DFT results

PdNi3, (110) film, about 8 Å thick ({111} on the underlying cubic axes), with Pt for the outermost Pd
functional: PBEsol
net magnetic moment: 0.62 μB/atom

C$_4$GeSi$_3$Sn$_2$ in P1
functional: HSE06
remark: doubtful: it includes the strain energy of another functional's geometry
energy of mixing from Si5C4Ge and Sn5C4Ge in the I-4 structure: 44.29 meV/atom

(11-20) α-lithium gallate surface in R-3m, d$_{slab}$ = 5.8 Å
functional: SevenNet-l3i5 (machine-learned potential)
surface energy: 1.32 J/m2

Ba4Nb2O9 in P63/m, neutral Ba vacancy (site 3 of 3), 30-atom cell
functional: PBE0@PBE
calculated widest gap near the Fermi level: 5.074 eV
calculated gap between filled and empty levels: 1.094 eV
net spin moment of the cell: 2 μB
largest spin moment on one atom: 0.162 μB

As$_2$Ga$_3$In$_3$P$_4$ in P3m1, point defect Sb$_\text{As}$ (next to 4 In), site fraction 1/6
functional: SevenNet-l3i5 (machine-learned potential)
substitution energy: 0.56 eV

Sc3AlN4 in Pmmm, neutral Al-on-Sc antisite (site 2 of 2), under +0.75% of biaxial strain in the (100) plane ({110} on the underlying cubic axes), 32-atom cell
functional: PBEsol
mean outward shift of the defect site's first shell of neighbours: -0.064 Å
largest shift of a host atom: 0.081 Å

MoN$_2$W in Pmm2, point defect V$_\text{Mo}^{0}$, periodic cell with 32 atoms
functional: PBE
density of states within about 0.4 eV of the Fermi level: 0.436 states/eV per atom

MoSTe in R3m, two-dimensional (2D) nanosheet, 4 ML
functional: WC
remark: doubtful
work function: 5.85 eV

NbRh, (110)-oriented film, t ≈ 8 Å, outermost Rh atoms replaced with Co
functional: LDA
remark: doubtful
work function: 4.39 eV

zinc silicon nitride (ZnSiN$_2$) in R3m, (11-20) slab, d$_{slab}$ = 9.3 Å
functional: PBE
ionization energy: 5.40 eV

Bi$_4$Sb$_2$Te$_9$, point defect Ti$_\text{Sb}$ in a sheet, site fraction 1/4
functional: PBEsol
net spin moment of the cell: 0.999 μB
largest spin moment on one atom: 0.701 μB

(001) N$_3$NbTi$_2$ surface in I4/mmm, d$_{slab}$ = 19.2 Å
functional: PBEsol
work function: 3.27 eV